At the TASK level, an O vacancy with added 2 H near the interface of Al2O3 on In0.5Ga0.5As(110) (0.3 Å into the amorphous Al2O3 from interface 1, the upper (110) face of In0.5Ga0.5As against Al2O3) (remark: one site in one model; shallow levels aren't counted; includes a wider rearrangement of the stack) shows a charge state stable throughout the band gap of In0.5Ga0.5As of 2 e.